scandium orthoaluminate (#155), neutral scandium-on-aluminum antisite defect (Sc_Al), 40-atom host supercell, chemical potentials taken from the elemental phases by WC (remark: doubtful: it includes the strain energy of another functional's geometry) => formation energy -1.55 eV